Task: estimate the DFT (r2SCAN) result for TiHf₅ (P6̄2m).
Answer: permittivity at 633 nm (ε1) 2.1 and permittivity at 633 nm (ε2) 27

Q: What does r²SCAN+rVV10 give for Bi3Te (Pmm2)?
A: The permittivity at 633 nm (ε1) is -31 and the permittivity at 633 nm (ε2) is 11.

Task: estimate the DFT (r2SCAN) result for Sr3Pd4Zn4 (I-43m).
Answer: permittivity at 633 nm (ε1) -6.5 and permittivity at 633 nm (ε2) 9.2

Task: estimate the DFT (r2SCAN) result for AlNi₄As₃ (P6̄m2).
Answer: permittivity at 633 nm (ε1) -5.2 and permittivity at 633 nm (ε2) 18

Q: What does DFT (r2SCAN) give for LiLa2Pt4Si3 (P-4m2)?
A: The permittivity at 633 nm (ε1) is -0.96 and the permittivity at 633 nm (ε2) is 14.

Task: estimate the DFT (r2SCAN) result for La₃Ge₂Si₄ (C2/m).
Answer: permittivity at 633 nm (ε1) -9.4 and permittivity at 633 nm (ε2) 17

Task: estimate the r²SCAN+rVV10 result for Sc4MgSb5 (Immm).
Answer: permittivity at 633 nm (ε1) 8.0 and permittivity at 633 nm (ε2) 15

Q: What does DFT (r2SCAN) give for In₂Rh₃Ba (P6/mmm)?
A: The permittivity at 633 nm (ε1) is -3.6 and the permittivity at 633 nm (ε2) is 13.

Q: What does r²SCAN+rVV10 give for ZrTeS (C2/m)?
A: The permittivity at 633 nm (ε1) is 4.6 and the permittivity at 633 nm (ε2) is 15.

Q: What does DFT (r2SCAN) give for Ag₃Y₂ (Fdd2)?
A: The permittivity at 633 nm (ε1) is -12 and the permittivity at 633 nm (ε2) is 12.

Q: What does DFT (r2SCAN) give for Ni₂NbB₄ (Immm)?
A: The permittivity at 633 nm (ε1) is 2.4 and the permittivity at 633 nm (ε2) is 21.

Task: estimate the DFT (r2SCAN) result for Pr5Ge3C (P63/mcm).
Answer: permittivity at 633 nm (ε1) 6.3 and permittivity at 633 nm (ε2) 15